DFT results

PET-OMat-S (machine-learned potential) run on Ni2LuB2C (I4/mmm), +1% biaxial strain parallel to (110) finished: mean atomic volume = 10.7 Å³ per atom
MACE-MPA-0 (machine-learned potential) run on Ge2Sb2Se2Te3 (Cm), -2.4% biaxial strain parallel to (001) finished: strain energy = 7.227 meV/atom, average in-plane normal stress (+ tensile, − compressive) = -1.653 GPa